DFT results

Task: estimate the DFT-r2SCAN result for Hᵢ× in Sn₂S₃Te (R3̄m) (24 atoms per supercell, pure elements as reference) (remark: doubtful: it includes the strain energy of another functional's geometry).
Answer: formation energy 0.46 eV

Task: estimate the DFT-r2SCAN result for V_{In}× (next to 3 As and 1 P) in In₃P₂As (P3m1) (24 atoms per supercell, pure elements as reference) (remark: doubtful: it includes the strain energy of another functional's geometry).
Answer: formation energy 3.44 eV

Q: What does DFT-PBE give for Ti_{Mo}× (next to 6 Si) in ZrTi₃Mo₄Si₈ (C2) (32 atoms per supercell, pure elements as reference) (remark: doubtful: it includes the strain energy of another functional's geometry)?
A: The formation energy is -0.37 eV.

Task: estimate the DFT-PBE result for Oᵢ× in Ba₂TiTaO₆ (P4/mmm) (30 atoms per supercell, pure elements as reference) (remark: doubtful: it includes the strain energy of another functional's geometry).
Answer: formation energy -0.47 eV

Q: What does RPBE give for Geᵢ× in Sn₄GeSeTe₄ (Cm) (30 atoms per supercell, pure elements as reference) (remark: doubtful: it includes the strain energy of another functional's geometry)?
A: The formation energy is 2.63 eV.

Q: What does PET-OMat-S (machine-learned potential) give for Ti_{Ir}× (site 2 of 2) in Ti₆Ir₇Al₁₆ (Fm3̄m) (29 atoms per supercell, pure elements as reference)?
A: The formation energy is 3.27 eV.

Q: What does DFT-r2SCAN give for Hᵢ× in ScAl₂GaO₆ (R3) (40 atoms per supercell, pure elements as reference)?
A: The formation energy is 3.60 eV.

Q: What does PET-OMat-S (machine-learned potential) give for Ge_{Si}× (next to 1 Ge, 4 Si and 5 W) in W₂GeSi₃ (Cmmm) (24 atoms per supercell, pure elements as reference)?
A: The formation energy is 0.68 eV.

Q: What does DFT (LDA) give for V_{In}× (site 1 of 3) in In₃Ga₄AlP₈ (Pm) (32 atoms per supercell, pure elements as reference) (remark: doubtful: it includes the strain energy of another functional's geometry)?
A: The formation energy is 4.26 eV.

Q: What does DFT-r2SCAN give for V_{Re}× (site 3 of 4) in MgHfRe₂Fe₂ (Pm) (36 atoms per supercell, pure elements as reference) (remark: doubtful: it includes the strain energy of another functional's geometry)?
A: The formation energy is 1.97 eV.

Task: estimate the MACE-MPA-0 (machine-learned potential) result for Geᵢ× in Pt₂GeSi (Pmc2₁) (32 atoms per supercell, pure elements as reference) (remark: doubtful).
Answer: formation energy 3.46 eV

Q: What does rev-vdW-DF2 give for V_{O}× in tetragonal PbO (Pb-rich environment, 32 atoms per supercell) (remark: doubtful)?
A: The formation energy is 1.17 eV.

Task: estimate the r2SCAN+rVV10 result for W_{Se}× (site 2 of 4) in NbW₃Se₈ (P6̄m2) (36 atoms per supercell, pure elements as reference).
Answer: formation energy 5.89 eV

Q: What does DFT-PBEsol give for V_{Fe}× in FePtPd₂Ni₄ (Pmm2) (32-atom supercell at -0.5% (010) epitaxial strain ({100} in tetragonal indexing), pure-element chemical potentials)?
A: The formation energy is 1.88 eV.

Task: estimate the DFT-PBEsol result for V_{Ge}× (site 2 of 2) in SnGe₂SiO₈ (Imm2) (36 atoms per supercell, pure elements as reference).
Answer: formation energy 11.17 eV

Q: What does DFT-PBEsol give for Nᵢ× in Cu₂Al₃ (P1̄) (Cu-rich environment, 35 atoms per supercell)?
A: The formation energy is -0.78 eV.

Q: What does DFT-PBEsol give for a neutral Ge vacancy in Ge3N4 (I-43d) (28-atom cell, N-rich)?
A: The formation energy is 7.86 eV.

Task: estimate the DFT-r2SCAN result for a neutral In-on-Sb antisite (next to 4 In) in In2GaSb3 (P3m1) (24-atom cell, from the pure elements).
Answer: formation energy 1.41 eV

Task: estimate the DFT-r2SCAN result for V_{Ge}× (site 4 of 7) in Ge₇Si₅ (P3m1) (Ge-rich environment, 48 atoms per supercell) (remark: doubtful).
Answer: formation energy 2.72 eV

Q: What does DFT (LDA) give for a neutral S vacancy (site 1 of 5) in Mo4S5Se3 (P3m1) (36-atom cell, from the pure elements) (remark: doubtful: it includes the strain energy of another functional's geometry)?
A: The formation energy is 3.49 eV.

Q: What does optB88-vdW give for V_{Ti}× (8-fold site) in Ti₅Ge₃ (P6₃/mcm) (Ti-rich environment, 32 atoms per supercell) (remark: doubtful: it includes the strain energy of another functional's geometry)?
A: The formation energy is 1.98 eV.

Task: estimate the DFT-PBE result for a neutral Hf vacancy in HfPtSi (Pnma) (24-atom cell, from the pure elements).
Answer: formation energy 3.40 eV

Task: estimate the vdW-DF-cx result for As_{In}× in In₂AsP (P4̄m2) (32 atoms per supercell, pure elements as reference) (remark: doubtful: it includes the strain energy of another functional's geometry).
Answer: formation energy 1.74 eV

Q: What does DFT-PBE give for a neutral Zn-on-Na antisite in Na2ZnS2 (Ibam) (30-atom cell, from the pure elements)?
A: The formation energy is 2.60 eV.

Task: estimate the PET-OMat-S (machine-learned potential) result for V_{Pt}× (next to 4 Bi, 1 La and 3 Lu) in LuLaPt₂Bi₂ (R3m) (24 atoms per supercell, pure elements as reference).
Answer: formation energy 1.84 eV

Task: estimate the PBEsol+D3 result for Znᵢ× in Zn₅SSe₄ (Cm) (30 atoms per supercell, pure elements as reference).
Answer: formation energy 3.01 eV

Task: estimate the PET-OMat-S (machine-learned potential) result for Cᵢ× in PdNiSi₄ (R3̄m) (24 atoms per supercell, pure elements as reference) (remark: doubtful: it relaxed to a cell whose proportions differ from the given one's by over 8%).
Answer: formation energy 2.93 eV

Q: What does DFT-PBE give for V_{In}× (site 1 of 3) in In₃GaN₄ (P3m1) (32 atoms per supercell, pure elements as reference) (remark: doubtful)?
A: The formation energy is 5.88 eV.

Task: estimate the MACE-MPA-0 (machine-learned potential) result for Cuᵢ× in Ba₂ZrSnO₆ (P4/mmm) (30 atoms per supercell, pure elements as reference).
Answer: formation energy 3.47 eV

Task: estimate the PET-OMat-S (machine-learned potential) result for V_{Mn}× in MnNiP (P6̄2m) (27 atoms per supercell, pure elements as reference).
Answer: formation energy 0.77 eV

Task: estimate the DFT-PBEsol result for V_{Sb}× (next to 3 Al and 1 Ga) in Ga₂AlAsSb₂ (P3m1) (24 atoms per supercell, pure elements as reference).
Answer: formation energy 2.90 eV

Task: estimate the PET-OMat-S (machine-learned potential) result for Sb_{Te}× (site 4 of 7) in GeBiSb₃Te₇ (P3m1) (36 atoms per supercell, pure elements as reference) (remark: doubtful: it includes the strain energy of another functional's geometry).
Answer: formation energy 0.70 eV